* N3 Sc2 Ti2 (space group I4/mmm, no. 139): r2SCAN meta-GGA calculated band gap Eg 0.00 eV
* Pb1 Tm1 Zr2 (space group Cmcm, no. 63): r2SCAN meta-GGA λ × mean-squared phonon energy 56.5 meV², logarithmic average phonon frequency ω_log in r2SCAN 14.9 meV